Computed values

Formula; Case; Theory; Remark; Result
gaseous GeH2(CF3)⁺; singlet, cation of: dihydrido(trifluoromethyl)germanium; ωB97X-D3(BJ); -; "r(Ge-H) (center to ligand) 1.520 Å; Ge–C distance 2.015 Å; angle between the Ge–C and Ge–H bonds 119 °; H–Ge–H angle 122 °"
gaseous GeH(OMe)3⁻; doublet, anion of: trimethoxygermane; ωB97X-D3(BJ); the ion is at best metastable; "r(Ge-H) (center to ligand) 1.568 Å; shortest center-to-ligand Ge-O distance 1.846 Å; longest center-to-ligand Ge–O distance 1.941 Å; H-Ge-O bond angle (min.) 91 °; maximum bond angle θ(H-Ge-O) 106 °; smallest angle between two Ge–O bonds at the same Ge atom 94 °"
first intermediate in the aqueous cleavage of the Ge-H bond of Ge(SiH3)(OH)2-H (a cluster model of SiGe) by F⁻; "3 further explicit waters, etchant at 1 mol/L, associative path; at this point: adduct"; B3LYP-D4/C-PCM; -; "Ge(central)–H(leaving) bond length 1.539 Å; length of the new Ge-F bond 2.134 Å; angle of the new bond relative to the bond to the leaving group 85 °"
second transition state in the aqueous cleavage of the Ge-H bond of GeH(GeH3)2-H (a cluster model of germanium) by OH⁻ with N(CH3)4⁺; "3 further explicit waters, etchant at 1 mol/L, its parts already together, direct path with no adduct; at this point: H transfer"; B3LYP-D4/C-PCM; -; "Ge(central)–H(leaving) bond length 3.388 Å; imaginary-mode frequency ν_i (magnitude) 1152 cm⁻¹"
transition state in the aqueous oxidation of the Ge-H bond of Ge(SiH3)3-H (a cluster model of SiGe) by peracetic acid; "3 further explicit waters, etchant at 1 mol/L, one-step oxidation; at this point: Ge-O forms, H-O forms, Ge-H breaks and O-O breaks"; B3LYP-D4/C-PCM; -; "Ge(central)–H(leaving) bond length 1.640 Å; imaginary-mode frequency ν_i (magnitude) 794 cm⁻¹; Ge···O distance for the bond being formed 2.979 Å; angle θ between the incipient bond and the bond to the leaving group (LG) 11 °"
second intermediate in the aqueous cleavage of the Ge-H bond of GeH(GeH3)F-H (a cluster model of germanium) by OH⁻; "3 further explicit waters, etchant at 1 mol/L, associative path; at this point: with the bond broken and a new group on the center"; B3LYP-D4/C-PCM; -; "Ge(central)–H(leaving) bond length 3.420 Å; length of the new Ge-O bond 1.784 Å; angle of the new bond relative to the bond to the leaving group 40 °"
the third intermediate in the aqueous oxidation of the Ge-H bond of GeF3-H by HO2⁻; "3 further explicit waters, etchant at 1 mol/L, multistep oxidation; at this point: adduct"; B3LYP-D4/C-PCM; -; Ge(central)–H(leaving) bond length 1.539 Å
gaseous GeH2(AsH3); -; PBE0-D3(BJ); -; "coordination bond length Ge-H, central atom to ligand 1.591 Å; coordination bond length Ge-As, central atom to ligand 2.527 Å; IAO net atomic charge on the central germanium atom -0.13 e; q_Bader(Ge), central atom 0.65 e"
gaseous GeH2Et⁺; singlet, cation of: ethyldihydridogermanium; ωB97X-D3(BJ); -; "r(Ge-H) (center to ligand) 1.524 Å; r(Ge-C) (center to ligand) 1.906 Å; angle between the Ge–C and Ge–H bonds 122 °; H–Ge–H angle 116 °"
gaseous GeH2(NMe2); name: (dimethylamido)dihydridogermanium; ωB97X-D3(BJ); -; "r(Ge-H) (center to ligand) 1.551 Å; Ge–N distance 1.834 Å; H–Ge–H angle 110 °; angle between the Ge–H and Ge–N bonds 105 °"
intermediate in the aqueous cleavage of the Ge-H bond of Ge(OH)3-H by HF2⁻; "3 further explicit waters, etchant at 1 mol/L, associative path; at this point: adduct"; B3LYP-D4/C-PCM; -; "Ge(central)–H(leaving) bond length 1.529 Å; length of the new Ge-F bond 1.930 Å; angle of the new bond relative to the bond to the leaving group 90 °"
the second intermediate in the aqueous cleavage of the Ge-H bond of GeH(SiH3)F-H (a cluster model of SiGe) by OH⁻; "3 further explicit waters, etchant at 1 mol/L, associative path; at this point: with the bond broken and a new group on the center"; B3LYP-D4/C-PCM; -; "Ge(central)–H(leaving) bond length 3.388 Å; length of the new Ge-O bond 1.784 Å; angle of the new bond relative to the bond to the leaving group 43 °"